Computed values

an O vacancy with added 2 F near the interface of HfO2 on Ge(001), 0.4 Å into the amorphous HfO2 from interface 1, the upper (001) face of Ge against HfO2 | TASK (remark: one site in one model; shallow levels aren't counted; includes a wider rearrangement of the stack) | ground-state charge state in the p-type limit (E_F at the Ge VBM) 0.00 e | stable defect charge at the n-type limit of the Ge gap (E_F = E_CBM) -2 e